DFT results

[r2SCAN+rVV10] B2H6 on TiN(111) terminated by a complete O layer in the following N positions, with H on one third of the O, non-dissociative adsorption, θ = 1.08 nm⁻² (remark: an idealized termination): net Bader charge on the adsorbate = -0.01 e, work function change on adsorption = 0.17 eV
[rev-vdW-DF2] surface-bound OSiO on silicon-terminated tetragonal WSi2(112) (remark: the surface itself rearranges): net Bader charge on the adsorbate = -1.38 e, work function change on adsorption (one adsorbate per 1.24 nm²) = 0.20 eV, highest harmonic wavenumber of the adsorbate = 890 cm-1
[r2SCAN+rVV10] OH adsorbed on amorphous Si3N4 (NH2: 4.3 nm⁻², NH: 4.3 nm⁻²), non-dissociative adsorption, θ = 0.86 nm⁻² (remark: one small patch, and a learned potential made the glass; the surface is metastable, as it has a lower form; a bond of the surface opens): net Bader charge on the adsorbate = -0.86 e, vacuum level shift on adsorption = 0.08 eV, magnitude of the adsorbate's Hirshfeld spin moment = 0.00 μB
[r2SCAN+rVV10] AlMe3 adsorbed on α-cristobalite SiO2(101) with 4.9 F per nm², non-dissociative adsorption, θ = 0.61 nm⁻²: net Bader charge on the adsorbate = 0.04 e, vacuum level shift on adsorption = 0.16 eV
[r2SCAN+rVV10] C2H2 on the Si(100)-(2×1):Cl surface, one Cl on every dimer atom, non-dissociative adsorption, θ = 0.85 nm⁻² (remark: at best metastable, as a reacted form is lower in r2SCAN+rVV10; some Bader basins are ill defined): net Bader charge on the adsorbate = 0.01 e
[rev-vdW-DF2] Ta(CH2)(CH3)2Cl2 adsorbed on Si-terminated TaSi2(10-12): net Bader charge on the adsorbate = -1.74 e, work function change on adsorption (one adsorbate per 1.53 nm²) = -0.09 eV, highest harmonic wavenumber of the adsorbate = 3019 cm-1
[rev-vdW-DF2] AlH(EtCp) adsorbed on Al/Co-terminated CoAl(110) (remark: some starts fell apart, so it may be short-lived): net Bader charge on the adsorbate = -0.28 e, work function change on adsorption (one adsorbate per 0.91 nm²) = -1.27 eV, highest harmonic wavenumber of the adsorbate = 3032 cm-1
[rev-vdW-DF2] RuO2 on Al-terminated RuAl(100) with 20.5 O atoms per nm² preadsorbed, lateral cell area: 1.07 nm² (remark: the surface itself rearranges; the layer rearranges into a higher form than its reference, and a lower one may exist; an adsorbed state may be short-lived; the layer has a lower arrangement that the search missed; may include a further rebuilding of the surface): net Bader charge on the adsorbate = -1.78 e, work function change on adsorption = -0.32 eV, highest harmonic wavenumber of the adsorbate = 981 cm-1
[r2SCAN+rVV10] CoCp(CO)2 adsorbed on hydroxylated anatase TiO2(001), with 4.7 terminal OH per nm², non-dissociative adsorption, θ = 0.78 nm⁻² (remark: the real surface's reconstruction is left out): net Bader charge on the adsorbate = 0.03 e, vacuum level shift on adsorption = -0.50 eV
[rev-vdW-DF2] CH3CH(CH2)NCHCNCCH2 adsorption on Ni-terminated δ-Ni2Si(100), axes ordered b < a < c: net Bader charge on the adsorbate = -0.81 e, work function change on adsorption (one adsorbate per 1.05 nm²) = -0.57 eV, highest harmonic wavenumber of the adsorbate = 3091 cm-1
[rev-vdW-DF2] Mo(110) with adsorbed CH2CCHC(CH2)O: net Bader charge on the adsorbate = -1.85 e, work function change on adsorption (one adsorbate per 1.12 nm²) = -0.48 eV, highest harmonic wavenumber of the adsorbate = 3109 cm-1
[rev-vdW-DF2] CH2CO adsorbed on the Ir(111) surface precovered with 15.5 × 10^14 Zn atoms/cm², lateral cell area: 1.03 nm²: net Bader charge on the adsorbate = -0.84 e, work function change on adsorption = 0.07 eV, highest harmonic wavenumber of the adsorbate = 3082 cm-1